Calculated properties

Task: estimate the r²SCAN result for a P-for-Se substitution (P_{Se}) in ordered Mg₀.₂₅Zn₀.₇₅Se in P4̄3m, #215 (ordered alloy).
Answer: QTAIM charge of the P atom with the defect in the +2 charge state -0.42 e, QTAIM charge of the P atom with the defect in the +1 charge state -0.74 e and QTAIM charge of the P atom with the defect in the -1 charge state -1.22 e

Q: What does r2SCAN+rVV10 give for a neutral P atom on N's site in clean InN(0001) 2x2, In adatom model (1.30 nm² simulation cell) (remark: its electronic state is in doubt)?
A: The Bader charge of P in the first subsurface layer is -0.98 e.